Calculated properties

We ran r²SCAN + SOC on Hf3O3N2 [Cmcm] and found that its hole-band spin splitting is 0.00 meV, its linear-in-k valence-band spin-splitting parameter is 0.00 eV Å, its energy separation of the spin-split conduction bands is 0.00 meV and its spin-splitting coefficient α for conduction electrons is 0.00 eV Å. When SnP₂N₄ [Cmm2] is calculated with r²SCAN + SOC, the hole-band spin splitting is 0.00 meV, the energy separation of the spin-split conduction bands is 0.00 meV and the spin-splitting coefficient α for conduction electrons is 0.06 eV Å.